ScInN2 (R-3m, rhombohedral) / DFT-LDA / C13: 113.5 GPa / C33: 376.2 GPa / C44: 91.47 GPa
GeSiO4 (P21, monoclinic), -1.5% equibiaxial strain in (001) / rigid-ion Morse (force field) / mean biaxial stress (tension positive): -0.282 GPa
rhombohedral Bi2Se3 (R-3m), +2% biaxial strain in the (0001) plane / PBE+D3(BJ) / energy difference ΔE with respect to the unstrained lattice: 5.547 meV/atom / mean biaxial stress (tension positive): 1.557 GPa
AlBN2 (Pmma) / vdW-DF / calculated smallest direct gap: 3.075 eV